formula	space group	theory	density [g cm⁻³]	decomposition energy ΔEd (compound minus competing phases) [meV/atom]	atomization energy per atom [eV atom⁻¹]	total DOS at the Fermi energy [per eV per atom]
AlPt₂Sc	Pnma	DFT-r2SCAN	12.07	66	5.94	0.38